Computed values

Q: What does r²SCAN give for the (114) surface of CeRuAl (Pnma)?
A: The work function φ is 3.52 eV.

Q: What does GGA-PBEsol give for the (11-22) surface of ScHf (P-6m2)?
A: The work function φ is 3.51 eV.

Q: What does r²SCAN give for a (113)-oriented HfNiSi$_{2}$ surface (P4/nmm, no. 129) (spin-paired calculation)?
A: The work function φ is 4.17 eV.

Task: estimate the r²SCAN+rVV10 result for a (20-1)-oriented Cs$_{2}$PbBi$_{2}$ surface (C2/m, no. 12).
Answer: work function φ 2.41 eV

Task: estimate the r²SCAN result for a (110)-oriented Fe$_{4}$Co$_{5}$ surface (I4/mmm, no. 139).
Answer: work function φ 4.86 eV

Q: What does r²SCAN give for the (100) surface of CuPd5Se8 (C2/m)?
A: The work function φ is 5.62 eV.

When Pt2Si (I4/mmm) is measured, the work function is 5.6 eV (approximate mid-value of reported values).
Q: What does RPBE give for a (101)-oriented diplatinum silicide surface (I4/mmm, no. 139)?
A: The work function φ is 4.81 eV.

Task: estimate the r²SCAN result for a (20-21)-oriented beta-tantalum heminitride surface.
Answer: work function φ 3.64 eV

Q: What does r²SCAN give for a (20-25)-oriented Zr$_{2}$IrAl$_{3}$ surface (R-3m, no. 166)?
A: The work function φ is 3.97 eV.

Q: What does r²SCAN give for the (100) surface of V4Zn5 (I4/mmm)?
A: The work function φ is 3.59 eV.

Task: estimate the r²SCAN result for a (110)-oriented L21 Ni$_{2}$ZrAl surface (spin-paired calculation).
Answer: work function φ 3.86 eV

Task: estimate the r²SCAN result for a (112)-oriented TaRuP surface (Pnma, no. 62).
Answer: work function φ 4.46 eV